amorphous InGaZnO4 of low density (5.24 g/cm³), mean spectrum of 8 random O atoms, defect-free, quenched sample 4, 1 eV broadening, energy scale calibrated to ZnO's measured peak
functional: r²SCAN with a full core hole
remark: such values missed their lab check; a learned potential made the glass
onset of the O K-edge absorption (where the cross-section reaches 0.25 Mb): 531.95 eV
centroid of the O K-edge absorption (over 528 to 548 eV): 538.51 eV
peak energy of the O K-edge absorption (the only peak): 534.1 eV